Simulation summary

Q: What does DFT-r2SCAN give for the Ru-Hf-In compound Ru2HfIn in Fm-3m, no. 225?
A: The permittivity at 633 nm (ε1) is 8.3 and the permittivity at 633 nm (ε2) is 25.

Task: estimate the DFT-r2SCAN result for francium copper fluoride (FrCu2F6) in I4_1/amd, no. 141.
Answer: largest spin moment within a sphere 0.98 μB, mean spin splitting in the top 1 eV of filled states 0.203 eV, mean spin splitting in the bottom 1 eV of empty states 0.065 eV, largest spin polarisation of a current 96 % and best other order less best altermagnet 21 meV per magnetic atom

Q: What does DFT-r2SCAN give for Y4GaSe2S in P2/m?
A: The interband ε2 (0.5 eV) is 12, the interband ε2 (0.75 eV) is 16, the interband ε2 (1 eV) is 15, the interband ε2 (1.25 eV) is 14, the interband ε2 (1.5 eV) is 11 and the interband ε2 (2 eV) is 8.1.

Task: estimate the r2SCAN+U+rVV10 result for francium iron bromide (Fr3Fe2Br8) in Cm, no. 8.
Answer: electrons per atom (filled shells, Fe 3d) 6.1, band centre from the valence band top (filled shells, Fe 3d) -5.33 eV, electrons per atom (filled shells, Br 4p) 5.6 and band centre from the valence band top (filled shells, Br 4p) -2.55 eV

Task: estimate the DFT-HSE06 result for rubidium calcium uranium telluride (Rb3Ca2UTe6) in C2/m, no. 12.
Answer: calculated least direct gap 1.62 eV

Q: What does r2SCAN+U give for CrGeO4 in Cmmm, no. 65?
A: The volume is 9 Å³/atom.

Task: estimate the DFT-HSE06 result for the Mg-Zr-Rh-Sn compound Mg2ZrRh4Sn in P4/mmm, no. 123.
Answer: calculated band gap 0.0 eV

Task: estimate the r2SCAN+rVV10 result for CsPuHBr6 in P1, no. 1.
Answer: mean electron mass 27.00 m_e

Task: estimate the DFT-r2SCAN result for ScMnPt2 in Pmmm.
Answer: mean Bader charge (Sc) 1.68 e, mean Bader charge (Mn) 0.94 e and mean Bader charge (Pt) -1.31 e

Q: What does DFT-r2SCAN give for the Ta-Nb-Mo compound TaNb6Mo5 in Cmmm, no. 65?
A: The mean Bader charge (Ta) is 0.00 e, the mean Bader charge (Nb) is 0.49 e and the mean Bader charge (Mo) is -0.59 e.

Q: What does DFT-r2SCAN give for the Nb-Fe-Ni compound NbFe2Ni in P4/mmm, no. 123?
A: The states at the Fermi level is 0.47 per eV per atom.

Q: What does r2SCAN+rVV10 shifted to the HSE06 gap give for lanthanum gold telluride (LaAuTe2) in P-42_1m, no. 113?
A: The calculated onset above band gap is 0.14 eV, the onset of direct absorption at 10 per μm is 2.10 eV, the direct absorption at 589 nm is 10 per μm and the efficiency of an ideal solar cell 0.5 μm thick by direct absorption is 26.4 %.

Q: What does DFT-r2SCAN give for PmRhTeO6 in P-31c?
A: The electron mass (in the ab plane) is 3.4 m_e and the electron mass (along c) is 6.2 m_e.

Task: estimate the r2SCAN+rVV10 result for C16H12Cu2HgI4N2S in C2/c.
Answer: energy of formation 0.0 eV/atom

Q: What does DFT-r2SCAN give for cerium europium vanadium oxide (CeEuV2O8) in I-4m2, no. 119?
A: The mean Bader basin volume (Ce) is 16.1 Å³, the mean Bader basin volume (Eu) is 15.4 Å³, the mean Bader basin volume (V) is 7.5 Å³ and the mean Bader basin volume (O) is 15.7 Å³.

Q: What does r2SCAN shifted to the HSE06 gap give for CsP3O8 in P-3?
A: The onset of direct absorption at 1 per μm is 7.89 eV, the calculated onset above band gap is 0.70 eV, the onset of direct absorption at 10 per μm is 8.19 eV, the direct absorption at 589 nm is 0.00 per μm and the efficiency of an ideal solar cell 0.5 μm thick by direct absorption is 0.0 %.

Task: estimate the DFT-r2SCAN result for Y3RhIr2Zn2Sn in Amm2, no. 38.
Answer: permittivity at 633 nm (ε1) -2.1 and permittivity at 633 nm (ε2) 16

Q: What does r2SCAN+U shifted to the HSE06 gap give for Li2MnGeCl6 in R3, no. 146?
A: The onset of direct absorption at 1 per μm is 4.59 eV, the calculated onset above band gap is 0.15 eV, the onset of direct absorption at 10 per μm is 4.64 eV, the direct absorption at 589 nm is 0.00 per μm and the efficiency of an ideal solar cell 0.5 μm thick by direct absorption is 0.0 %.

Q: What does r2SCAN+U give for cobalt aluminum oxide (Co3AlO6) in C2/m, no. 12?
A: The states at the Fermi level per eV per atom of its element (Co 3d) is 0.20, the states at the Fermi level per eV per atom of its element (Al 3p) is 0.004 and the states at the Fermi level per eV per atom of its element (O 2p) is 0.10.

Q: What does r2SCAN+rVV10 give for La2MgN2I2 in I4/mmm, no. 139?
A: The energy above hull is 8 meV/atom, the cohesive energy is 4.84 eV/atom, the density is 5.76 g/cm³ and the formation energy with spin-orbit coupling is -1.579 eV/atom.

Q: What does DFT-r2SCAN give for the Mössbauer signal from 119Sn nuclei in strontium nickel tin antimonide (Sr2Ni4SnSb3) in P-4m2, no. 115?
A: The isomer shift against CaSnO3 or SnO2 (Sn) is 1.91 mm/s, the quadrupole splitting (Sn) is 1.51 mm/s, the field gradient Vzz (Sn) is -18.2 ×10²¹ V/m² and the field gradient's asymmetry (Sn) is 0.00.

Q: What does r2SCAN+rVV10 give for C17H13ClN4O in P-1?
A: The distance to the next valence band is 0.15 eV.

Q: What does DFT-r2SCAN give for CaMg6Zn2 in P4/mmm?
A: The reflectance (450 nm) is 84 %, the reflectance (550 nm) is 83 %, the reflectance (633 nm) is 80 % and the reflectance (650 nm) is 80 %.

Task: estimate the DFT-r2SCAN result for the Mg-Au-Al compound Mg3Au4Al4 in Immm, no. 71.
Answer: mean Bader charge (Mg) 1.60 e, mean Bader charge (Au) -2.93 e and mean Bader charge (Al) 1.74 e